Calculated properties

PBEsol run on InGa4P4Sb (R3m, no. 160) finished: cell volume per atom = 23 Å³/atom
HSE06 run on UGeS (P4/nmm, no. 129) finished: E_f = -1.4 eV/atom
PET-OMat-S (machine-learned potential) run on Pt2Cu3 (R-3m, no. 166) finished: lowest zone-center optical phonon frequency (negative if imaginary) = 44.99 cm-1
HSE06+D3 run on B2ClBr5 (Pm, no. 6), under an applied pressure of 2 GPa finished: cell volume per atom = 27 Å³/atom